Simulation summary

Formula	Space group	System	Method	Remark	Result
SiC	P6₃mc, no. 186	substitutional W on the Si site at the Si-core vacancy-type Frank partial, 4H polytype, Burgers vector 1/4[0001], line along ⟨11-20⟩, fault plane (0001), lowest core structure found, one defect per 12.3 Å of line	DFT (r2SCAN)	this method missed its lab check in Si	dislocation binding energy with the Fermi level at the middle of the band gap, positive if attractive, defect charge +1 in the bulk and 0 at the dislocation core 1.91 eV; defect–dislocation binding energy for q = +2, positive for attraction 1.27 eV; defect–dislocation binding energy for q = +1, positive for attraction 1.54 eV; defect–dislocation binding energy for q = 0, positive for attraction 1.94 eV
GaAs (gallium arsenide)	F-43m, no. 216	Ge_As at the As core of the 30° Shockley partial dislocation, Burgers vector 1/6⟨112⟩, line along ⟨110⟩, glide plane (111), core structure: glide set, with its core atoms paired along the line, one defect per 16.0 Å of line	HSE06 on r²SCAN geometries	the same calculation in r2SCAN missed its lab check in Si; includes the potential of a charged line, which depends on the cell	segregation energy to the dislocation with EF at VBM + 0.12 eV, sign chosen so that positive means attraction 0.64 eV; segregation energy to the dislocation with EF at VBM + 0.93 eV, sign chosen so that positive means attraction 0.64 eV